Computed values

Sr2MgSbO6 in Fm-3m / HSE06 hybrid DFT / computed electronic band gap: 0.00 eV
CaCdPb in P-62m / HSE06 hybrid DFT / computed electronic band gap: 0.00 eV
CsLiOsH6 in Cm / HSE06 hybrid DFT / computed electronic band gap: 2.25 eV
LuRhO3 in Pnma / HSE06 hybrid DFT / computed electronic band gap: 2.78 eV; vs measured: band gap = 2.2 eV (perovskite, approximate)
BaNi2P2 in Fddd / HSE06 hybrid DFT / computed electronic band gap: 0.00 eV; vs measured: BaNi2P2 (122 type, I4/mmm): band gap = 0 eV (a metal, no gap)
Zr3NiIr2Zn2Ga in Amm2 / r2SCAN meta-GGA / computed electronic band gap: 0.00 eV
Ba4AsP2 in I-42d / HSE06 hybrid DFT / computed electronic band gap: 0.00 eV
C14H20O3 in P-1 / HSE06 hybrid DFT / computed electronic band gap: 5.13 eV
Ca3NiSi2 in Pnma / HSE06 hybrid DFT / computed electronic band gap: 0.00 eV
BaYCo2O5 in P1 / r²SCAN+U / computed electronic band gap: 0.00 eV
Hg2Ni2OF6 in Fd-3m / HSE06 hybrid DFT / computed electronic band gap: 2.10 eV
cubic silver(I) oxide in Pn-3m / GW (G0W0 from HSE06) / computed electronic band gap: 1.78 eV; vs measured: band gap = 1.2 eV (300 K)
Sr3La4Se8 in C2/m / HSE06 hybrid DFT / computed electronic band gap: 0.00 eV
Na2YGaCl6 in R3 / HSE06 hybrid DFT / computed electronic band gap: 4.86 eV
Ba3CaU2S9 in P-3m1 / HSE06 hybrid DFT / computed electronic band gap: 2.13 eV
Hf3TiN4 in Pm-3m / HSE06 hybrid DFT / computed electronic band gap: 0.00 eV